First-principles data

Crystal  Symmetry  System  experiment  Method  Result
SiO2  C2/m  P substituting for Si (site 1 of 3), 1 in 12  -  HSE06  lattice constant a 10.36 Å; lattice constant b 14.97 Å; lattice constant c 8.803 Å; mean distance from the doped site to its 4 nearest neighbours 1.618 Å; change in volume per atom -2.730 %
CNb3Sn  #63  -  -  r2SCAN  lattice constant a 3.307 Å; lattice constant b 11.44 Å; lattice constant c 8.622 Å; density 8.337 g/cm³; mean distance to the nearest neighbour 2.330 Å; mean distance from Sn to its 8 nearest neighbours 2.888 Å
CoMn2Ni11Pt2  #47  -  -  PBEsol  lattice constant a 5.017 Å; lattice constant b 5.032 Å; lattice constant c 7.135 Å
BPtRh2Y  #10  Hf replacing Y (HfY), 1 out of 6  -  r2SCAN  lattice constant a 4.191 Å; lattice constant b 4.204 Å; lattice constant c 4.204 Å; mean distance from the doped site to its 12 nearest neighbours 2.889 Å; change in volume per atom -0.635 %
Ca2Au4Zn3Ga  C222  Ag substituting for Au (site 3 of 3), 1 in 12  -  r2SCAN  lattice constant a 5.993 Å; lattice constant b 5.981 Å; lattice constant c 11.17 Å; mean distance from the doped site to its 5 nearest neighbours 2.617 Å; change in volume per atom -0.090 %
KInGe2O6  C2/c  -  -  r2SCAN  lattice constant a 10.35 Å; lattice constant b 9.528 Å; lattice constant c 5.636 Å; density 4.891 g/cm³; mean distance to the nearest neighbour 1.876 Å; β of the conventional cell 105.0 °
Y3CuSiS7  P63  Sb substituting for S (site 2 of 3), 1 in 14  -  r2SCAN  lattice constant a 9.911 Å; lattice constant c 5.858 Å; mean distance from the doped site to its nearest neighbour 2.489 Å; change in volume per atom 3.907 %
AsPd14Zn  #38  -  -  r2SCAN  lattice constant a 8.922 Å; lattice constant b 5.787 Å; lattice constant c 9.235 Å
CaIn2  #194  -  a = 4.895, c = 7.75 Å (CaIn2 type)  r2SCAN  lattice constant a 4.904 Å; lattice constant c 7.811 Å
ordered PbS0.25Te0.75  #12  -  -  HSE06  lattice constant a 7.805 Å; lattice constant b 4.507 Å; lattice constant c 14.95 Å; density 7.972 g/cm³; mean distance to the nearest neighbour 3.163 Å; mean distance from Te to its 6 nearest neighbours 3.240 Å
Pt3Se7TeTi  #8  -  -  r²SCAN+D3(BJ)  lattice constant a 11.65 Å; lattice constant b 7.386 Å; lattice constant c 8.444 Å; density 8.031 g/cm³; mean distance to the nearest neighbour 2.494 Å; β of the conventional cell 131.6 °
O4Zr3  #69  -  -  r2SCAN  lattice constant a 6.261 Å; lattice constant b 6.302 Å; lattice constant c 8.792 Å; density 6.466 g/cm³; mean distance to the nearest neighbour 2.208 Å; mean distance from Zr to its 6 nearest neighbours 2.222 Å
Be2La2O5  C2/c  Br substituting for O (site 3 of 4), 1 in 20  -  HSE06  lattice constant a 7.639 Å; lattice constant b 7.405 Å; lattice constant c 7.765 Å; mean distance from the doped site to its 2 nearest neighbours 2.321 Å; change in volume per atom 7.449 %
CaGeLi2  #225  -  -  r2SCAN  lattice constant a 6.589 Å; density 2.939 g/cm³; mean distance to the nearest neighbour 2.853 Å; shortest distance between two atoms 2.853 Å
Cu2Sb-type MnAlGe  P4/nmm  As substituting for Al, 1 in 8  -  r2SCAN  lattice constant a 3.925 Å; lattice constant c 5.970 Å; mean distance from the doped site to its 9 nearest neighbours 2.713 Å; change in volume per atom 3.353 %
Ga2ScY2  #127  In replacing Ga (InGa), 1 out of 12  -  r2SCAN  lattice constant a 7.531 Å; lattice constant c 4.254 Å; mean distance from the doped site to its nearest neighbour 2.692 Å; change in volume per atom 1.237 %
AgO4VZn  -  (100)-cut slab, ~8 Å thick  -  PBEsol  lattice constant a 5.056 Å; lattice constant b 8.185 Å; mean distance to the nearest neighbour 1.800 Å; height between the outermost atoms 7.279 Å
SnTi2  #194  Au replacing Sn (AuSn), 1 out of 12  -  r2SCAN  lattice constant a 4.719 Å; lattice constant c 5.627 Å; mean distance from the doped site to its 11 nearest neighbours 2.894 Å; change in volume per atom -0.337 %
beta-indium(II) selenide  #194  Rh replacing Se (RhSe), 1 out of 16  -  r²SCAN+rVV10  lattice constant a 4.030 Å; lattice constant c 16.17 Å; mean distance from the doped site to its 3 nearest neighbours 2.599 Å; change in volume per atom -4.288 %
tetragonal CuO2Sr  -  Li replacing Cu (LiCu), 1 out of 8  -  r2SCAN  lattice constant a 3.908 Å; lattice constant c 3.442 Å; mean distance from the doped site to its 4 nearest neighbours 2.052 Å; change in volume per atom -0.095 %
B3 magnesium telluride  -  Au replacing Mg (AuMg), 1 out of 27  -  r2SCAN  lattice constant a 6.460 Å; mean distance from the doped site to its 4 nearest neighbours 2.766 Å; change in volume per atom -0.285 %
In3PdPt12  #123  -  -  r2SCAN  lattice constant a 4.007 Å; lattice constant c 15.87 Å
La5Zn4Al  P4/mmm  -  -  r2SCAN  lattice constant a 3.749 Å; lattice constant c 19.02 Å; density 6.108 g/cm³; mean distance to the nearest neighbour 3.258 Å; shortest distance between two atoms 3.249 Å
N5NbTa2V2  #156  W replacing vanadium (W_V) (site 1 of 2), 1 out of 8  -  r2SCAN  lattice constant a 2.879 Å; lattice constant c 13.97 Å; mean distance from the doped site to its 6 nearest neighbours 2.125 Å; change in volume per atom 0.703 %